Calculated properties

crystal, case, method, remark, net Pt gain per ALD cycle at a substrate temperature of 100 °C [atoms/nm²], net Pt gain per ALD cycle at a substrate temperature of 200 °C [atoms/nm²]
"thermal ALD of Pt on Pt(111) from Pt(MeCp)(CH3)3, then CH3CH2I, then H2", "doses: 10 Pa for 2 s then 100 Pa for 10 s then 100 Pa for 10 s, with 5 s purges", a mean-field microkinetic model on r²SCAN+rVV10//rev-vdW-DF2 (worse than guessing on published processes), "this model missed its lab check; the model has no sink for the precursor's carbon, so any that stays limits growth; no growth of Pt; that may be false, as this functional puts deposition too far uphill", 0.044, 0.00